Calculated properties

When monoclinic ordered Ga$_{0.5}$Al$_{1.5}$O$_3$ (Pc) is calculated with r²SCAN, the rigidity modulus is 147 GPa and the E-modulus is 368 GPa.

We ran r²SCAN on Au5Al12Si (C2/m) and found that its rigidity modulus is 57 GPa and its E-modulus is 146 GPa.

When Ni6RuZn (Fm-3m) is calculated with r²SCAN, the rigidity modulus is 94 GPa and the E-modulus is 245 GPa.

We ran r²SCAN on monoclinic Na$_2$ZnSnO$_4$ (Pc) and found that its rigidity modulus is 23 GPa and its E-modulus is 63 GPa.

We ran r²SCAN on orthorhombic TaNiP (Pnma) and found that its rigidity modulus is 105 GPa and its E-modulus is 276 GPa.

When α-BeO is calculated with r²SCAN, the rigidity modulus is 167 GPa and the E-modulus is 402 GPa. Experiment gives it a shear modulus of 165.33 GPa (wurtzite, 298 K, Hill average from single-crystal constants, ultrasonic pulse) and a Young's modulus of 310 GPa (ceramic, 98% BeO).

We ran r2SCAN+rVV10 on monoclinic Rb$_2$In$_6$WMo$_{23}$Se$_{10}$S$_{14}$ (Pm) and found that its rigidity modulus is 23 GPa and its E-modulus is 59 GPa.

We ran r2SCAN+rVV10 on rhombohedral SiB$_{31}$P$_{32}$ (R3m) and found that its rigidity modulus is 144 GPa and its E-modulus is 336 GPa.